Simulation summary

crystal  symmetry  system  functional  remark  result
CuAl2  I4/mcm  self-supporting film (orientation (100), thickness 0.8 nm), 8 atomic layers, symmetric Al termination, as-cut d12 = 1.09 Å to the subsurface Al layer  PBEsol on rescaled r2SCAN geometries  not checked against measurements  formation energy per atom relative to the bulk compound at 0 K (chemical potential of excess atoms taken from aluminum metal) 0.279 eV atom⁻¹; surface energy per nominal area at 0 K (excess atoms referenced to Al metal) 1.24 J/m²
MoP  P-6m2  free-standing [10-10] nanowire (d = 0.92 nm), 26 atoms/cell, cell formula Mo13P13  RPBE on rescaled r2SCAN geometries  not checked against measurements  formation energy per atom relative to the parent bulk crystal at 0 K 0.885 eV atom⁻¹; energy relative to bulk, normalised to the nominal surface area (T = 0 K) 2.24 J/m²